Compound; Symmetry; Case; Theory; Remark; Result
gaseous TiCpBr2; -; name: dibromo(cyclopentadienyl)titanium; binary-encounter-Bethe (BEB) theory on G0W0 levels//ωB97X-D3(BJ); not checked against measurements; "Maxwellian EII rate coefficient at kT_e = 2 eV 8.9e-16 m³/s; Maxwellian EII rate coefficient at kT_e = 3 eV 6.7e-15 m³/s; Maxwellian EII rate coefficient at kT_e = 5 eV 4e-14 m³/s; Maxwellian EII rate coefficient at kT_e = 10 eV 1.9e-13 m³/s"
otherwise clean In0.25Ga0.75N(10-10); -; "reaction NH3(g) + CH3* → NH2* + CH4(g) (exchange with a surface group; the molecule's H atom bonds to the surface group's C atom, and the rest of the molecule stays on the surface) at a surface Ga atom, a neighbouring N bears H, 1.39 nm² cell"; r²SCAN+rVV10; "not checked against measurements; a higher saddle may lie on the way; one random arrangement of the alloy; the barrier may be largely the molecule's release from another site; the saddle covers only a later part of the step; the saddle covers only part of the step"; reverse activation barrier measured from the adsorbed final state 0.60 eV
rearranged configuration of F- and NH-bearing amorphous Si₃N₄; -; one impact of a neutral 5 eV O atom, vertical incidence, aimed 0.1 Å from the highest Si, line passing 0.69 Å from an F at z = +0.6 Å and 0.10 Å from an Si at z = −0.8 Å (z up from the top), slab 0 K, depth below the host's top atom, negative above; r²SCAN molecular dynamics; "the total energy wasn't well conserved; one trajectory, not a mean; a learned potential made the glass"; "kinetic energy of the substrate at t = 1.2 fs 0.00 eV; kinetic energy of the substrate at t = 9.3 fs 0.00 eV; kinetic energy of the substrate at t = 17.4 fs 0.07 eV; kinetic energy of the substrate at t = 29.9 fs 1.10 eV; kinetic energy of the substrate at t = 44.9 fs 1.62 eV; kinetic energy of the substrate at t = 56.9 fs 2.19 eV"
C40 TaSi₂(0001) / Ta-terminated rock-salt TaN(111), 7 atomic planes thick / C40 TaSi₂(0001); -; bottom/middle/top, surface cell ratio 3:7:3, ε_max = 0.4%, in-plane rotation of close-packed rows between adjacent crystals 17° (lower interface), 17° (upper interface); DFT (r2SCAN); "this method missed its lab check; an idealized interface"; work of adhesion at the bottom TaSi₂/TaN interface 4.79 J/m^2
wurtzite-type Al₀.₆₇Sc₀.₃₃N(0001) capacitor with Ti-terminated TiN(111) electrodes at zero bias; -; 8 cation planes thick, ordered alloy with zigzag chains of the rarer cation, rock-salt TiN strained to fit the film, abrupt single-domain model, with Ta in place of the metal of the electrode's first plane at its top interface, polarized away from the top interface, planes counted from the interface that the polarization points away from; r²SCAN+rVV10; "not checked against measurements; the electrode is strained by up to 5.6%; an electrode reconstructed"; "Fermi-level density of states of cation layer 1 0.056 per eV per cation; Fermi-level density of states of cation layer 2 0.0084 per eV per cation; Fermi-level density of states of cation layer 3 0.00097 per eV per cation; Fermi-level density of states of cation layer 4 0.00015 per eV per cation; Fermi-level density of states of cation layer 5 0.00029 per eV per cation; Fermi-level density of states of cation layer 6 0.0014 per eV per cation"
gaseous CF2Cl2; -; name: dichlorodifluoromethane; binary-encounter-Bethe (BEB) theory on G0W0 levels//ωB97X-D3(BJ); not checked against measurements; "Maxwellian EII rate coefficient at kT_e = 2 eV 8.4e-17 m³/s; Maxwellian EII rate coefficient at kT_e = 3 eV 1e-15 m³/s; Maxwellian EII rate coefficient at kT_e = 5 eV 8.6e-15 m³/s; Maxwellian EII rate coefficient at kT_e = 10 eV 5.5e-14 m³/s"
trigonal yttrium oxyfluoride; -; point defect Auᵢ; r²SCAN with HSE06 band edges; "a lower state may be missing; the guest may have taken a host atom's site; spin-orbit coupling matters here, and is left out; less sure for a partly filled d or f shell; the host's gap may be too narrow"; "(-1/+1) transition level above the valence band 4.20 eV; (-1/+1) transition level below the conduction band 2.44 eV"
isolated Ni adatom on Ru(0001) under 3% biaxial compressive strain; -; -; RPBE; the same calculation in r2SCAN+rVV10 missed its lab check on metal adatoms; adatom binding energy relative to the free atom (negative = bound) -3.531 eV
MgZnO2 (Pmc21) with Si on 3.12% of the Zn sites (6.6×10²⁰ cm⁻³); -; ordered alloy, periodic array of neutral dopants, at the undoped r2SCAN lattice, no spin-orbit coupling; LAK on r²SCAN geometries; the same calculation in HSE06 missed its lab check; "Burstein–Moss shift of the undoped host at the same electron concentration in the rigid-band approximation 1.094 eV; rigid-band conductivity effective mass of the pure host at the same free-electron density 0.505 m_e; unscreened free-carrier plasma energy from rigid filling of the undoped host's conduction bands to the same electron concentration 1.90 eV"
gaseous NiO2; -; name: nickel dioxide; binary-encounter-Bethe (BEB) theory on G0W0 levels//ωB97X-D3(BJ); "not checked against measurements; a ground state's spin is unsure"; "maximum total electron-impact ionization cross section 6.63 Å²; E(σ_max) for electron-impact ionization 110 eV"
tetragonal (P42/nmc) phase of HfO₂ doped with Y on 6.25% of cation sites, with 1.56% of the O sites vacant for charge compensation; -; epitaxially strained to the (001) plane of the polar phase at -3% biaxial strain, in its own lowest-energy orientation, single Hf₃₀Y₂O₆₃ SQS; DFT-PBEsol; the same calculation in r2SCAN+rVV10 missed its lab check; ΔE vs. polar Pca21 film 10.4 meV per formula unit
an extra Pd atom in amorphous Ni50Zr50; -; relaxed from the largest voids, mean over sites; PBEsol on r²SCAN geometries; "the same calculation in r2SCAN missed its lab check; a learned potential made the glass; single hops understate the barrier to diffusion"; lowest single-hop migration barrier 0.94 eV
dimerized (100) face of Si₀.₅Ge₀.₅, each dimer carrying OH on its silicon atom and H on its germanium atom, with the OH groups zigzagging from side to side along the row; -; "surface Si atom (bonded to O, Si and Ge, and to C of the adsorbate; 1.5 Å below the adsorbate-free surface's top heavy atom) beside reacted hexafluorobutadiene (inserted into a surface Ge-Si bond), surface coverage 0.82 nm⁻²"; PBEsol ΔSCF on r²SCAN+rVV10 geometries; "its lab check passed, but had no case like this; one random arrangement of the alloy; other products may be lower"; "binding energy Eb of the silicon 2p3/2 level with respect to the vacuum level of the surface without adsorbates (calibrated to one measured line) 104.90 eV; Si 2p3/2 binding energy shift relative to the substrate peak 1.14 eV"
α-quartz SiO2; P3221; interstitial B, net spin 1 μB at charge +2 and 0 μB at charge +1, in a metastable form at charge +2; HISS; "one charge is never the lowest (negative U); this method missed its lab check"; "(+1/+2) double donor level above the valence band 1.83 eV; (+1/+2) double donor level below the conduction band 7.14 eV"
interstitial Sb in amorphous Ru₃₇Ta₃₇N₂₆; -; relaxed from the largest voids, site-averaged; DFT (r2SCAN); a learned potential made the glass; "net atomic charge of Sb at its resting site from Bader analysis -0.29 e; atomic volume of Sb at its relaxed site from Bader analysis 22.2 Å³; on-site magnetic moment of antimony in its relaxed configuration 0 Bohr magnetons; shortest interatomic distance from Sb after relaxation 2.64 Å"
water attack on the B–O bond of the [BF₃–OSiH₃]⁻ cluster (BSG model) in aqueous solution; -; 3 further explicit waters, in pure water, an alternative to the lowest path found, dissociative path; ωB97M-V/C-PCM//B3LYP-D4; "this method missed its lab check; rough, as a constrained structure stands in for a saddle"; ΔG‡(25 °C, largest rise from reactants or any earlier minimum) 175.4 kJ/mol
bare monoclinic HfO2(001); -; ordered monolayer of the phosphonic acid C7H9O3P (R-PO(OH)2 → RPO3H* + H*, R = benzyl, H* on a surface anion), 3.79 molecules per nm², 2 per cell; optB88-vdW on rev-vdW-DF2 geometries; "not checked against measurements; the surface may rebuild to a lower form; includes a rearrangement of the surface"; ΔE_rxn per molecule (vs uncoated surface + gas, negative if favourable) -4.01 eV
monoclinic zirconia; P2₁/c; Mg_{Zr}-Nb_{Zr} complex, charge -2, spin 1/2, about C1 symmetry, nucleus: Mg with 6 O at 2.04 to 2.28 Å, part of the defect, 3.16 Å from the atom with the most spin; r²SCAN on HSE06 geometries; the isotropic part lacks core polarization; "²⁵Mg isotropic hyperfine coupling constant -1.21 MHz; axial component b of the ²⁵Mg hyperfine tensor (A∥ = A_iso + 2b) -0.14 MHz"
surface reaction SiH₄* + F* ⟶ SiH₃* + HF* over Si-terminated NbSi₂(101̄2) with 16.3 nm⁻² of preadsorbed F; -; periodic surface cell of 1.53 square nanometres; harmonic transition-state theory on optB88-vdW//rev-vdW-DF2; "the same calculation in rev-vdW-DF2 missed its lab check on clean surfaces' barriers; the surface itself rearranges; it may split as it lands; the layer rearranges into a higher form than its reference, and a lower one may exist; the layer has a lower arrangement that the search missed; may include a further rebuilding of the surface; only an estimate, as no saddle converged"; "common logarithm of the rate constant of the forward reaction in s⁻¹ per site, at 200 °C and unit coverages -19.6; common logarithm of the rate constant of the forward reaction in s⁻¹ per site, at 300 °C and unit coverages -13.9; common logarithm of the rate constant of the forward reaction in s⁻¹ per site, at 400 °C and unit coverages -9.9"
reaction H2* → 2 H* on Al/Rh-terminated RhAl(110) precovered with 15.8 Al per nm²; -; periodic surface cell of 1.01 square nanometres; rev-vdW-DF2; the surface itself rearranges; "H–H distance at the transition state (breaking bond) 1.10 Å; rigid-slab imaginary frequency at the first-order saddle point, given as a positive number 1224 cm^-1; net QTAIM charge on the adsorbate in the transition state -0.83 e; ZPE difference between transition state and initial state -0.03 eV"
unfunctionalized (101̄0) face of ZnO in the wurtzite structure; -; "N atom (in C4H10N; bonded to 2 C, and to 2 Zn of the surface) of the adsorbed product of the step SiH2(NEt2)2 → SiH2(NEt2)* + NEt2*, surface coverage 0.75 nm⁻²"; HSE06 ΔSCF on r²SCAN+rVV10 geometries; "not checked against measurements; the product may have lower forms"; N 1s CLS vs. N bonded to 2 C and Si in gaseous SiH2[N(C2H5)2]2 -0.42 eV
In interstitial near the amorphous Al₂O₃/amorphous InGa₃Zn₂O₈ interface; -; depth of 4.9 Å in amorphous Al₂O₃ from interface 2, 5 O neighbor(s) in charge state +3, 2 O neighbor(s) in charge state +1; DFT (r2SCAN); "one site in one model; shallow levels aren't counted; includes a wider rearrangement of the stack; the defect moves or rebonds away from this site"; only stable charge state within the gap of amorphous InGa₃Zn₂O₈ 3 e
amorphous In-Ga mixed oxide with a molar In-to-Ga ratio of 1:2; -; "In atom (neighbours O at 2.09, 2.10, 2.14, 2.26 and 2.35 Å; nearest metal Ga at 3.08 Å; 2.47 Å from the defect) at an O vacancy holding one H (charge 0; as H on metal; the missing O was bonded to 1 In and 2 Ga; nearest metals Ga at 1.8 Å, Ga at 1.9 Å, In at 2.5 Å, In at 3.3 Å and Ga at 3.4 Å)"; LAK on r²SCAN geometries; "not checked against measurements; a learned potential made the glass; the isotropic part lacks core polarization; this form is never the stable one in HSE06"; "isotropic hyperfine parameter a for In-115 550 MHz; smallest-magnitude eigenvalue of the In-115 hyperfine matrix 510 MHz; ¹¹⁵In A-tensor principal value (middle by absolute value) 512 MHz; strongest principal hyperfine coupling to the indium-115 nucleus 627 MHz"
BPSG dielectric containing three boron and two phosphorus atoms per 14 silicon atoms (represented by Si₂₈B₆P₄O₇₅); -; reaction P-O + CH3OH → P-OCH3 + H-O of one molecule with one P-O bond, at one 1.58 Å bond between the attacked P (bonded to 4 O) and the leaving O (bonded to 1 P and 1 Si, bond angle 137°), selected for its low transition state; PBE0-D3(BJ) on r²SCAN+rVV10 geometries; "the glass is a bond-switching model; the highest of 2 saddles; the H passes by way of another atom; a higher saddle may lie on the way"; calculated zone-centre energy gap of the cell at the reaction's saddle point 7.08 eV
amorphous InGaZnO4 with 6.9 OH per nm²; -; "Zr atom (in C4H12N2Zr; bonded to 2 N, and to 3 O of the surface) of the adsorbed product of the step O-H* + O-Zr(NMe2)3* → (O)2Zr(NMe2)2* + HNMe2 (earlier: Zr(NMe2)4 binds at O-H and loses NMe2 as HNMe2), coverage 0.86 per nm²"; r²SCAN ΔSCF on r²SCAN+rVV10 geometries; "not checked against measurements; one small patch, and a learned potential made the glass; the surface is metastable, as it has a lower form; the product may have lower forms; less sure for a transition metal in a compound"; "core-level Zr 3d5/2 binding-energy shift relative to Zr bonded to 4 N in gaseous Zr(NMe2)4 0.11 eV; initial-state part of the Zr 3d5/2 shift (relative to Zr bonded to 4 N in gaseous Zr(NMe2)4) 0.73 eV; final-state (screening) part of the Zr 3d5/2 shift (relative to Zr bonded to 4 N in gaseous Zr(NMe2)4) -0.62 eV"
a shorted capacitor of polar (Pca21) ZrO2 (111) between Re(0001) electrodes; -; 6 cation planes thick, hcp Re strained to fit the film, abrupt single-domain model, polarization counted from cubic fluorite; LDA on r²SCAN+rVV10 geometries; "the same calculation in r2SCAN+rVV10 missed its lab check; includes any change in the interface's bonding"; n-type SBH difference between polarization states (away from minus toward the electrode) 0.17 eV
wurtzite InN; P63mc; interstitial K; HSE06 + a hydrogenic model with r²SCAN's band mass; "an unsure finite-size correction; a lower state may be missing; this method missed its lab check"; "(0/+1) donor level above the valence band 0.68 eV; (0/+1) donor level below the conduction band 0.00 eV"
amorphous In-Ga mixed oxide with a molar In-to-Ga ratio of 1:5; -; "H atom (neighbours Ga at 1.62 Å (which has 3 O), In at 2.07 Å (5 O); nearest O at 2.76 and 2.78 Å) at an O vacancy holding one H (charge +1; as H on metal; the missing O was bonded to 1 In and 2 Ga; nearest metals Ga at 1.6 Å, In at 2.3 Å, Ga at 2.7 Å, Ga at 2.9 Å and Ga at 3.2 Å)"; DFT (r2SCAN); "such values missed their lab check, which had only other elements; a learned potential made the glass; includes a lasting rearrangement of the glass"; "²H QCC (C_Q) 0.065 MHz; asymmetry ηQ of the quadrupole coupling tensor 0.36"
aluminum nitride; -; C_{N}-O_{N} complex, Cs geometry, charge q = 0; HSE06 at r²SCAN's lattice; -; "average C–Al bond length over 4 bonds to the defect C 1.893 Å; average O–Al bond length over 3 bonds to the defect O 1.941 Å"
Mg-Si co-doped wurtzite Al₀.₆₇Sc₀.₃₃N with 2.08% Mg and 2.08% Si on the cation sites; -; stress-free, Al₃₀Sc₁₆SiMgN₄₈ SQS supercell, one configuration, monodomain; DFT-PBEsol; the same calculation in r2SCAN+rVV10 missed its lab check; "piezoelectric coefficient d33 29.3 pm/V; piezoelectric coefficient d31 -10.5 pm/V; piezoelectric coefficient d15 -2.6 pm/V; d33,f piezo coefficient of a clamped thin film (c-axis direction) 14.42 pm/V"
breaking of the Al-N bond in a cluster model of AlN, Al(OH)₂(H₂O)-NH₂, on reaction with HCl in the aqueous phase; -; extra explicit H2O: 3, etchant: 1 mol/L, preassociated, pathway: metal binds incoming ligand first; r²SCAN-D4/SMD//B3LYP-D4; "this method missed its lab check; the metal has fewer neighbors than in many solids, so may react far more easily than its film; the metal may hold too few waters; ωB97M-V's barriers on metals are below measured ones"; "ΔG‡(25 °C, largest rise from reactants or any earlier minimum) 44.7 kJ/mol; log₁₀(k_TST/s⁻¹) per bond (25 °C, [preassociated etchant] = 1 M) 5.0"
rhombohedral perovskite lanthanum aluminate; -; point defect N_{O}, overall spin moment 1 μB when the defect charge is +2, 2 μB when it is +1, metastable arrangement when it is +1; hybrid DFT (HSE06); "one charge is never the lowest (negative U); a lower electronic state was found; from an extrapolated curve; such barriers missed their lab check, and real ones can be far lower"; "ΔEb for electron capture, q = +2 (classical, from potential energy curves along the configuration coordinate) 0.06 eV; Marcus barrier for electron capture in charge state +2 0.07 eV; Marcus barrier for hole capture in charge state +1 1.75 eV"